At the r²SCAN on HSE06 geometries level, the magnesium–phosphorus complex (Mg_Si–P_Si) in α-quartz silicon dioxide (charge 0, spin 1/2, about C1 symmetry, nucleus: Mg with 4 O at 1.83 to 1.99 Å, part of the defect, 1.99 Å from the atom with the most spin) (remark: HSE06, which gave the structure, may spread the hole too far) shows a quadrupole coupling eQVzz/h of ²⁵Mg of -14.8 MHz and a net spin on the atom (in its Voronoi cell) of -0.009 electrons.
At the DD-PBE0 on HSE06 geometries level, the vacancy–hydrogen complex (V_Mg–H_i) in periclase (magnesia) (charge 0, spin 1/2, about C4v symmetry, nucleus: Mg with 6 O at 2.01 to 2.23 Å, 2.23 Å from the atom with the most spin) (remark: HSE06, which gave the structure, may spread the hole too far) shows a quadrupole coupling eQVzz/h of ²⁵Mg of 7.18 MHz and a net spin on the atom (in its Voronoi cell) of 0.010 electrons.
At the DD-PBE0 on HSE06 geometries level, the magnesium–oxygen complex (Mg_Zn–O_i) in indium gallium zinc oxide (space group #10) (Ga and Zn ordered in rows, charge +1, spin 1/2, about Cs symmetry, nucleus: Mg with 6 O at 1.97 to 2.13 Å, part of the defect, 2.12 Å from the atom with the most spin) shows a quadrupole coupling eQVzz/h of ²⁵Mg of 4.73 MHz and a net spin on the atom (in its Voronoi cell) of -0.004 electrons.